Simulation summary

Compound, System, Functional, Remark, ¹⁷O NMR quadrupolar coupling parameter C_Q [MHz], Electric-field-gradient (EFG) asymmetry η
a-InGaZnO4 cooled at a rate of 270 × 10¹² K/s, "O atom (bonded to 1 Ga and 2 Zn at 1.82 to 1.93 Å), quenched, defect-free, sample ID 1", r²SCAN, such values missed their lab check; a learned potential made the glass, 4.03, 0.79